[HSE06 ΔSCF on r2SCAN+rVV10 geometries] hydroxylated monoclinic HfO2(-111), with 2.3 terminal OH, 2.3 bridging OH and 2.3 H2O per nm², C atom (bonded to 3 H and C; C-C 1.49 Å) of intact adsorbed acetylacetone (enol), coverage 0.76 per nm² (remark: not checked against measurements; at best metastable, as a reacted form is lower): core-level C 1s binding-energy shift (relative to C bonded to 3 H and C in gaseous Hacac, 1.50 Å from its heavy neighbour) = -0.47 eV
[HSE06 ΔSCF on r2SCAN+rVV10 geometries] α-cristobalite SiO2(101) with 4.9 single silanols per nm², C atom (in C7H9Mn; bonded to 2 H and 2 C) of the adsorbed product of the step O-H* + Mn(EtCp)2 → O-Mn(EtCp)* + EtCpH, coverage 0.61 per nm² (remark: not checked against measurements; the free molecule's spin state is unsure; the product may have lower forms): core-level C 1s binding-energy shift (relative to C bonded to 4 H in gaseous CH4) = -0.76 eV
[r2SCAN ΔSCF on r2SCAN+rVV10 geometries] bare β-Si3N4(0001), C atom (in C5H5Mg; bonded to H, 2 C and Mg; one of 2 alike) of reacted MgCp2 (split into C5H5Mg (on N and Si) and C5H5 (on Si)), coverage 0.67 per nm² (remark: not checked against measurements; the surface is metastable, as it has a lower form; other products may be lower): core-level C 1s binding-energy shift (relative to C bonded to H, 2 C and Mg in gaseous MgCp2) = 0.23 eV, initial-state part of the C 1s shift (relative to C bonded to H, 2 C and Mg in gaseous MgCp2) = 1.60 eV, final-state (screening) part of the C 1s shift (relative to C bonded to H, 2 C and Mg in gaseous MgCp2) = -1.37 eV
[PBEsol ΔSCF on r2SCAN+rVV10 geometries] hydroxylated α-Al2O3(0001) surface with 15.3 bridging OH groups per nm², C atom (in a molecule with no bond to the surface; bonded to 2 H, N and C; one of 4 alike) of intact adsorbed SiH2(NEt2)2, coverage 0.73 per nm² (remark: not checked against measurements): core-level C 1s binding-energy shift (relative to C bonded to 2 H, N and C in gaseous SiH2(NEt2)2) = -1.13 eV